Simulation summary

r2SCAN run on In6GaPAs6 in Cm, Si substituting for As (site 2 of 6), 1 in 18 finished: unit cell dimension a = 7.365 Å, b lattice parameter = 4.254 Å, lattice constant c = 24.46 Å, mean dopant-site bond length (CN = 4) = 2.560 Å, volume change per atom = -0.188 %
r2SCAN run on BaZnAlSi2 in I-4m2, tetragonal finished: unit cell dimension a = 4.524 Å, lattice constant c = 10.23 Å
r2SCAN run on stannite-type Cu2HgGeTe4, zinc atom occupying a mercury lattice site, 1 in 4 finished: unit cell dimension a = 6.153 Å, lattice constant c = 11.97 Å, mean dopant-site bond length (CN = 4) = 2.696 Å, volume change per atom = -1.231 %
r2SCAN run on Cd2Zn3Se2Te3 in Cm, monoclinic finished: unit cell dimension a = 14.28 Å, b lattice parameter = 4.328 Å, lattice constant c = 10.58 Å
r²SCAN+D3(BJ) run on BiSb2Te3 in P-3m1, trigonal, selenium atom occupying a tellurium lattice site (next to 3 Sb), 1 in 24 finished: unit cell dimension a = 4.332 Å, lattice constant c = 24.33 Å, mean dopant-site bond length (CN = 3) = 2.837 Å, volume change per atom = -0.570 %
r2SCAN run on Pb4SSe2Te in P4/mmm finished: unit cell dimension a = 4.415 Å, lattice constant c = 12.41 Å, density ρ = 7.868 g/cm^3, mean nearest-neighbour (NN) spacing = 3.032 Å, average bond length from Pb to its 6 closest atoms = 3.116 Å
r2SCAN run on Co2Ga2Sn in P-3m1, trigonal, silicon atom occupying a gallium lattice site, 8.33% Si finished: unit cell dimension a = 4.181 Å, lattice constant c = 4.848 Å, mean dopant-site bond length (CN = 11) = 2.683 Å, volume change per atom = -0.612 %
PBEsol run on LaYCu2Si2, (11-20) film, about 8 Å thick (on the ordered crystal's own axes) finished: unit cell dimension a = 7.177 Å, b lattice parameter = 7.777 Å, mean nearest-neighbour (NN) spacing = 2.538 Å, height difference Δz between the highest and lowest atoms = 6.212 Å